[hybrid DFT (HSE06)] theta-alumina, defect pair of interstitial H and N on the O site, charge +1, spin 1/2, on the O site with 3 Al at a mean 1.79 Å, about C1 symmetry, nucleus: Al with 3 O at 1.75 to 1.79 Å and 1 N at 1.83 Å, 1.83 Å from the atom with the most spin (remark: this charge is never the stable one): aluminum-27 nuclear quadrupole coupling eQV_zz/h = 5.77 MHz, EFG asymmetry (V_xx − V_yy)/V_zz = 0.18, net unpaired spin inside the atomic Voronoi polyhedron = 0.004 electrons, N_s↑ − N_s↓ in the atom's PAW sphere = -0.004 electrons, p-projected spin magnetization within the atom's PAW sphere = -0.004 electrons, d-projected spin magnetization within the atom's PAW sphere = 0.004 electrons
[PBEsol ΔSCF on r2SCAN+rVV10 geometries] clean (010) face of orthorhombic NiSi (Pnma, shortest axis b), C atom (bonded to 3 H and N; one of 8 alike) of intact adsorbed Sn(NMe2)4, θ = 0.44 nm⁻² (remark: not checked against measurements; the thin slab distorts; the surface is metastable, as it has a lower form; at best metastable, as a reacted form is lower; a charge-transfer final state, so the main line may lie higher): C 1s BE shift vs. C bonded to 3 H and N in Sn(NMe2)4(g) (WF of adsorbate-free surface added) = -1.00 eV
[harmonic transition-state theory on rev-vdW-DF2] SiI₃CH₃(ads) → CH₃(ads) + SiI₃(ads) on mixed-terminated (Si/Ti) Ti₅Si₃(0001) (remark: this method missed its lab check on barriers; the program warned about an electronic state; it probably has a faster way to split; only an estimate, as no saddle converged; further bonds break past the saddle): log10 of the forward rate coefficient in s⁻¹ at 200 °C = 9.9, log10 of the forward rate coefficient in s⁻¹ at 300 °C = 10.6, log10 of the forward rate coefficient in s⁻¹ at 400 °C = 11.1, log10(k_rev/s⁻¹) at 300 °C, per site at unit coverages = -11.2, log10 of the reactive sticking coefficient at 300 °C = 0.0
[rev-vdW-DF2] RhF₆ on MnP-type RhSi(011) (axes b < a < c), Si termination, precovered with 10.1 F per nm², 1.58 nm² of surface per periodic cell (remark: the surface itself rearranges; it may split as it lands; the layer has a lower arrangement that the search missed; may include a further rebuilding of the surface): Bader charge on the adsorbate (net) = -2.40 e, adsorbate-induced work function change = 0.44 eV, maximum harmonic vibrational wavenumber of the adsorbate = 631 cm^-1